Relaxed structures from a DFT study of C2H5 adsorbed on Rh(111) precovered with 1.3 hfac per nm²

They can include metastable forms and reference structures, such as a clean host or a free molecule. Learned potentials proposed many of the starting structures, and made any amorphous part.

A slab (C12F12H7O4Rh100), relaxed in rev-vdW-DF2 with the first 50 atoms held:
135
Lattice="13.4753 0 0 -6.7377 11.67 0 0 0 25" pbc="T T F"
Rh 0 1.556 6
Rh 2.695 1.556 6
Rh 5.39 1.556 6
Rh 8.085 1.556 6
Rh 10.78 1.556 6
Rh -1.347 3.89 6
Rh 1.348 3.89 6
Rh 4.043 3.89 6
Rh 6.738 3.89 6
Rh 9.433 3.89 6
Rh -2.695 6.224 6
Rh 0 6.224 6
Rh 2.695 6.224 6
Rh 5.39 6.224 6
Rh 8.085 6.224 6
Rh -4.043 8.558 6
Rh -1.347 8.558 6
Rh 1.348 8.558 6
Rh 4.043 8.558 6
Rh 6.738 8.558 6
Rh -5.39 10.892 6
Rh -2.695 10.892 6
Rh 0 10.892 6
Rh 2.695 10.892 6
Rh 5.39 10.892 6
Rh 1.348 0.778 8.2
Rh 4.043 0.778 8.2
Rh 6.738 0.778 8.2
Rh 9.433 0.778 8.2
Rh 12.128 0.778 8.2
Rh 0 3.112 8.2
Rh 2.695 3.112 8.2
Rh 5.39 3.112 8.2
Rh 8.085 3.112 8.2
Rh 10.78 3.112 8.2
Rh -1.347 5.446 8.2
Rh 1.348 5.446 8.2
Rh 4.043 5.446 8.2
Rh 6.738 5.446 8.2
Rh 9.433 5.446 8.2
Rh -2.695 7.78 8.2
Rh 0 7.78 8.2
Rh 2.695 7.78 8.2
Rh 5.39 7.78 8.2
Rh 8.085 7.78 8.2
Rh -4.043 10.114 8.2
Rh -1.347 10.114 8.2
Rh 1.348 10.114 8.2
Rh 4.043 10.114 8.2
Rh 6.738 10.114 8.2
Rh 1.349 2.329 10.345
Rh 2.696 4.672 10.346
Rh -2.699 9.331 10.345
Rh -1.334 2.318 10.387
Rh 4.018 2.316 10.401
Rh 6.737 2.334 10.351
Rh 9.436 2.337 10.391
Rh -0.007 4.67 10.35
Rh 5.395 4.672 10.351
Rh 8.087 4.673 10.37
Rh 10.759 4.655 10.369
Rh -1.352 6.999 10.353
Rh 1.342 7.012 10.355
Rh 4.055 7.011 10.356
Rh 6.763 7.001 10.424
Rh 9.43 6.996 10.363
Rh -0.028 9.33 10.402
Rh 2.693 9.34 10.352
Rh 5.401 9.338 10.376
Rh 8.079 9.311 10.4
Rh -4.043 11.662 10.357
Rh -1.341 11.664 10.364
Rh 1.346 11.666 10.367
Rh 4.061 11.654 10.393
Rh 6.738 11.658 10.363
Rh 8.081 1.55 12.526
Rh 0.001 1.646 12.55
Rh 5.377 1.568 12.523
Rh 10.79 1.556 12.523
Rh -1.341 3.912 12.516
Rh 4.035 3.915 12.522
Rh 6.704 3.885 12.511
Rh 1.357 3.95 12.508
Rh -2.654 6.207 12.55
Rh 0.024 6.232 12.515
Rh 2.701 6.239 12.521
Rh 5.368 6.216 12.527
Rh -4.026 8.628 12.537
Rh 1.337 8.564 12.517
Rh 4.008 8.552 12.517
Rh -2.673 10.934 12.505
Rh 2.691 10.894 12.524
Rh 2.667 1.589 12.6
Rh 9.438 3.881 12.587
Rh -1.371 8.567 12.59
Rh 6.739 8.566 12.576
Rh -5.364 10.902 12.554
Rh 8.102 6.214 12.745
Rh 0.01 10.919 12.653
Rh 5.398 10.912 12.767
O 1.244 1.313 14.247
O -2.792 8.286 14.251
C -3.001 6.923 14.467
C -5.692 11.616 14.474
O 9.129 4.176 14.573
O 6.441 8.872 14.567
C 9.017 6.626 14.663
C -0.002 10.974 14.748
C 6.327 11.318 14.679
C 8.463 5.304 14.757
C 5.769 9.997 14.758
H 5.845 1.286 15.022
H 7.64 1.287 15.004
H -0.903 10.412 15.042
H 0.892 10.402 15.046
H 8.441 7.433 15.134
H 12.504 0.449 15.177
C 6.745 0.707 15.311
F 6.52 4.014 15.312
F 3.819 8.719 15.323
F -3.452 11.454 15.339
F -0.788 6.892 15.395
C -2.057 6.441 15.584
C -4.757 11.17 15.611
F -2 5.1 15.694
C 7.242 5.114 15.672
F 6.404 6.169 15.681
C 4.555 9.804 15.679
F 3.722 10.875 15.7
F -4.84 9.855 15.882
H 6.758 0.683 16.419
F 1.667 0.17 16.75
F -2.474 6.931 16.78
F 7.662 4.908 16.941
F 4.981 9.597 16.945

A slab (C12F12H7O4Rh100), relaxed in rev-vdW-DF2 with the first 50 atoms held:
135
Lattice="13.4753 0 0 -6.7377 11.67 0 0 0 25" pbc="T T F"
Rh 0 1.556 6
Rh 2.695 1.556 6
Rh 5.39 1.556 6
Rh 8.085 1.556 6
Rh 10.78 1.556 6
Rh -1.347 3.89 6
Rh 1.348 3.89 6
Rh 4.043 3.89 6
Rh 6.738 3.89 6
Rh 9.433 3.89 6
Rh -2.695 6.224 6
Rh 0 6.224 6
Rh 2.695 6.224 6
Rh 5.39 6.224 6
Rh 8.085 6.224 6
Rh -4.043 8.558 6
Rh -1.347 8.558 6
Rh 1.348 8.558 6
Rh 4.043 8.558 6
Rh 6.738 8.558 6
Rh -5.39 10.892 6
Rh -2.695 10.892 6
Rh 0 10.892 6
Rh 2.695 10.892 6
Rh 5.39 10.892 6
Rh 1.348 0.778 8.2
Rh 4.043 0.778 8.2
Rh 6.738 0.778 8.2
Rh 9.433 0.778 8.2
Rh 12.128 0.778 8.2
Rh 0 3.112 8.2
Rh 2.695 3.112 8.2
Rh 5.39 3.112 8.2
Rh 8.085 3.112 8.2
Rh 10.78 3.112 8.2
Rh -1.347 5.446 8.2
Rh 1.348 5.446 8.2
Rh 4.043 5.446 8.2
Rh 6.738 5.446 8.2
Rh 9.433 5.446 8.2
Rh -2.695 7.78 8.2
Rh 0 7.78 8.2
Rh 2.695 7.78 8.2
Rh 5.39 7.78 8.2
Rh 8.085 7.78 8.2
Rh -4.043 10.114 8.2
Rh -1.347 10.114 8.2
Rh 1.348 10.114 8.2
Rh 4.043 10.114 8.2
Rh 6.738 10.114 8.2
Rh 12.125 2.329 10.344
Rh -4.043 7.002 10.346
Rh -2.698 9.341 10.35
Rh 0.001 9.338 10.348
Rh 5.386 0.008 10.353
Rh 8.088 0.02 10.387
Rh 1.335 2.329 10.391
Rh 4.035 2.333 10.354
Rh 6.745 2.341 10.372
Rh 9.441 2.309 10.413
Rh 0.007 4.662 10.368
Rh 2.695 4.662 10.366
Rh 5.414 4.653 10.394
Rh 8.086 4.66 10.361
Rh 10.78 4.66 10.354
Rh -1.372 6.984 10.402
Rh 1.345 6.996 10.35
Rh 4.052 6.99 10.364
Rh 6.754 7.002 10.409
Rh -5.393 9.345 10.372
Rh 2.702 9.338 10.354
Rh 5.412 9.322 10.37
Rh -6.734 11.665 10.362
Rh -4.071 11.664 10.395
Rh 4.046 11.665 10.355
Rh 5.366 1.55 12.515
Rh -0.001 1.633 12.533
Rh 2.694 1.577 12.521
Rh -1.332 3.932 12.503
Rh 4.039 3.9 12.527
Rh 9.467 3.887 12.549
Rh -0.003 6.243 12.527
Rh 2.695 6.237 12.526
Rh 5.378 6.221 12.525
Rh 8.091 6.294 12.537
Rh -4.006 8.607 12.501
Rh -1.333 8.582 12.52
Rh 1.345 8.563 12.517
Rh 4.023 8.554 12.527
Rh -2.681 10.909 12.521
Rh -0.013 10.881 12.523
Rh 2.676 10.867 12.517
Rh 5.347 10.87 12.549
Rh 8.095 1.548 12.588
Rh 10.816 1.561 12.586
Rh -2.717 6.248 12.599
Rh 6.717 8.569 12.585
Rh 1.367 3.928 12.661
Rh 6.747 3.903 12.753
Rh -5.405 10.915 12.751
O 12.232 1.289 14.246
O 9.334 5.959 14.241
C 9.13 4.596 14.469
C 5.69 11.594 14.463
O 7.751 1.854 14.569
O 7.08 8.851 14.566
C 7.672 4.305 14.67
C -6.33 11.301 14.67
C 7.101 2.989 14.758
C 1.306 3.951 14.756
C -5.753 9.99 14.759
H 0.407 3.371 15.021
H 0.394 5.921 15.041
H 2.204 3.387 15.06
H 2.185 5.925 15.107
H 0.961 0.438 15.168
H 7.117 5.114 15.162
F 5.133 1.74 15.332
F -2.109 4.448 15.341
F -3.764 8.767 15.298
F 3.461 11.506 15.348
C 1.282 5.338 15.359
C 10.064 4.13 15.599
C 4.739 11.112 15.573
C 5.882 2.82 15.679
F 5.059 3.9 15.685
C -4.527 9.827 15.671
F 4.736 9.772 15.718
F -3.729 10.922 15.693
F 10.003 2.81 15.825
H 1.235 5.277 16.464
F 9.734 4.763 16.755
F 5.117 11.649 16.763
F 6.299 2.623 16.949
F -4.937 9.597 16.939

A slab (C12F12H7O4Rh100), relaxed in rev-vdW-DF2 with the first 50 atoms held:
135
Lattice="13.4753 0 0 -6.7377 11.67 0 0 0 25" pbc="T T F"
Rh 0 1.556 6
Rh 2.695 1.556 6
Rh 5.39 1.556 6
Rh 8.085 1.556 6
Rh 10.78 1.556 6
Rh -1.347 3.89 6
Rh 1.348 3.89 6
Rh 4.043 3.89 6
Rh 6.738 3.89 6
Rh 9.433 3.89 6
Rh -2.695 6.224 6
Rh 0 6.224 6
Rh 2.695 6.224 6
Rh 5.39 6.224 6
Rh 8.085 6.224 6
Rh -4.043 8.558 6
Rh -1.347 8.558 6
Rh 1.348 8.558 6
Rh 4.043 8.558 6
Rh 6.738 8.558 6
Rh -5.39 10.892 6
Rh -2.695 10.892 6
Rh 0 10.892 6
Rh 2.695 10.892 6
Rh 5.39 10.892 6
Rh 1.348 0.778 8.2
Rh 4.043 0.778 8.2
Rh 6.738 0.778 8.2
Rh 9.433 0.778 8.2
Rh 12.128 0.778 8.2
Rh 0 3.112 8.2
Rh 2.695 3.112 8.2
Rh 5.39 3.112 8.2
Rh 8.085 3.112 8.2
Rh 10.78 3.112 8.2
Rh -1.347 5.446 8.2
Rh 1.348 5.446 8.2
Rh 4.043 5.446 8.2
Rh 6.738 5.446 8.2
Rh 9.433 5.446 8.2
Rh -2.695 7.78 8.2
Rh 0 7.78 8.2
Rh 2.695 7.78 8.2
Rh 5.39 7.78 8.2
Rh 8.085 7.78 8.2
Rh -4.043 10.114 8.2
Rh -1.347 10.114 8.2
Rh 1.348 10.114 8.2
Rh 4.043 10.114 8.2
Rh 6.738 10.114 8.2
Rh -1.347 2.332 10.347
Rh -1.355 7.005 10.347
Rh 6.741 7 10.346
Rh 2.698 0.003 10.359
Rh 5.386 0.013 10.399
Rh 1.324 2.321 10.398
Rh 4.041 2.338 10.373
Rh 6.728 2.316 10.375
Rh 9.445 2.319 10.387
Rh 0.01 4.67 10.35
Rh 2.721 4.651 10.39
Rh 5.39 4.662 10.361
Rh 8.084 4.662 10.351
Rh 10.774 4.673 10.355
Rh 1.363 7.001 10.355
Rh 4.058 7.001 10.415
Rh 9.405 6.995 10.403
Rh -5.386 9.33 10.361
Rh -2.706 9.335 10.361
Rh -0.001 9.345 10.352
Rh 2.701 9.34 10.37
Rh 5.375 9.327 10.373
Rh 1.369 11.656 10.39
Rh 4.041 11.663 10.36
Rh 6.735 11.662 10.351
Rh 2.656 1.561 12.517
Rh 8.099 1.566 12.521
Rh 1.337 3.913 12.529
Rh 6.779 3.877 12.545
Rh 9.452 3.914 12.515
Rh -1.334 3.953 12.515
Rh -2.699 6.238 12.519
Rh -0.001 6.234 12.517
Rh 2.683 6.22 12.522
Rh 5.404 6.294 12.548
Rh -1.34 8.548 12.504
Rh 1.316 8.551 12.515
Rh 6.753 8.601 12.507
Rh -5.381 10.904 12.501
Rh 0.005 10.886 12.519
Rh 5.418 10.885 12.546
Rh -0.031 1.578 12.6
Rh 5.397 1.557 12.59
Rh 10.781 1.641 12.55
Rh 8.068 6.241 12.597
Rh -4.029 8.589 12.645
Rh 4.029 8.573 12.583
Rh -2.691 10.887 12.558
Rh 4.059 3.903 12.758
Rh 2.702 10.91 12.757
O 12.029 1.281 14.252
O 6.659 5.954 14.254
C 6.457 4.588 14.463
C 5.077 11.585 14.464
O 5.072 1.851 14.577
O 3.68 8.852 14.573
H -3.054 10.861 14.595
C 5 4.302 14.669
C -3.95 8.826 14.727
C 3.619 11.305 14.671
C 4.426 2.99 14.766
C 3.039 9.993 14.763
H -4.986 9.051 15.023
H -3.676 7.827 15.099
H 9.808 0.446 15.167
H 4.451 5.113 15.164
H -1.929 9.555 15.153
C -2.976 9.89 15.179
F 1.069 8.756 15.349
F 2.465 1.75 15.353
F 8.671 4.547 15.389
F -6.176 11.471 15.371
C 7.403 4.093 15.572
C 6.011 11.087 15.58
F 7.464 2.748 15.66
C 3.214 2.829 15.695
F 2.4 3.91 15.707
F 6.008 9.746 15.714
C 1.818 9.84 15.684
F 1.001 10.921 15.674
H -3.201 10.239 16.206
F 6.987 4.56 16.778
F 5.633 11.616 16.772
F 3.644 2.628 16.962
F 2.234 9.656 16.957
